DFT results

formula; case; method; calculated lowest direct band-gap energy E_dir [eV]
GeC; sheet; hybrid DFT (HSE06); 2.885
GaSe; 2D sheet, bilayer, one layer rotated by 180°, Se directly above Se; hybrid DFT (HSE06); 2.713